| Crystal | Space group | System | Method | Remark | VBM depth below vacuum [eV] |
|---|---|---|---|---|---|
| CdBr2 | R-3m | sheet, 1 layer | r2SCAN+D3(BJ) | - | 7.6 |
| orthorhombic ScTaCo2Bi2 | #31 | (100)-oriented surface, 6.4 Å thick film | HISS+SOC | - | 4.2 |
| CaCuBi | P63mc | (10-10) surface, 15.9 Å film | DFT (r2SCAN) | - | 3.8 |
| orthorhombic Te2SeO7 | #31 | 2D sheet, 2-layer stack | PBEsol+D3 | - | 7.7 |
| monoclinic Ca2CrNbO6 | #14 | (010)-oriented surface, 11.0 Å thick film | DFT (r2SCAN) | not the ground state | 4.7 |
| CdZn4S4Se | I-4m2 | (100) surface, 7.8 Å film | HISS | - | 6.9 |
| orthorhombic GaVO4 (gallium orthovanadate) | #63 | (110)-oriented surface, 4.6 Å thick film | DFT (r2SCAN) | - | 8.7 |
| tetragonal Rb2GeBr2I2 | #139 | (100)-oriented surface, 13.6 Å thick film | hybrid DFT (HSE06) | - | 5.4 |
| monoclinic CaOCl | #12 | 2D sheet, layer number N = 1 | rVV10 | - | 7.5 |
| UB2O6 | C2/c | sheet, 1 layer | r2SCAN+D4 | - | 8.2 |
| KTcO3 | P21/m | (001) surface, 13.0 Å film | DFT-PBEsol | - | 3.5 |
| monoclinic Hf2SnS4Se2 | #8 | 2D sheet, 2-layer stack | HSE06+D3 | doubtful | 6.6 |
| tetragonal Li2HgSiSe4 | #121 | (100)-oriented surface, 5.7 Å thick film | DFT (LDA) | - | 5.2 |
| Cd3Se2Te | Imm2 | (010) surface, 6.6 Å film | EV93 | - | 5.0 |
| monoclinic PtTeSe4 | #12 | 2D sheet, 2-layer stack | EV93 | - | 4.7 |
| KIrF6 | - | (11-20) film, about 8 Å thick (on the ordered crystal's own axes), with Br for the outermost F | DFT-PBEsol | - | 5.9 |
| tetragonal Cs2PdI2Cl4 | #139 | (100)-oriented surface, 12.1 Å thick film | DFT-PBEsol | - | 6.3 |
| Ag3Te | Pm-3m | (311) surface, 7.7 Å film | DFT (r2SCAN) | - | 5.3 |
| monoclinic Ag2Al2SSe3 | #5 | (100)-oriented surface, 16.3 Å thick film | DFT (r2SCAN) | - | 6.5 |
| MgSc2SnO6 | - | (10-10) film, about 9 Å thick (on the ordered crystal's own axes), with Ga for the outermost Sc | DFT (r2SCAN) | - | 6.3 |
| YWN3 | Pmc21 | (010) surface, 17.7 Å film | hybrid DFT (HSE06) | - | 5.5 |
| orthorhombic Mg2TaN3 | #36 | (100)-oriented surface, 10.1 Å thick film | TASK | - | 4.6 |
| rhombohedral CaTiSb2 | #160 | (11-20)-oriented surface, 4.0 Å thick film | DFT-PBEsol | - | 4.4 |
| half-Heusler VRuSb | - | (110)-oriented surface, 8.4 Å thick film | hybrid DFT (HSE06) | - | 4.7 |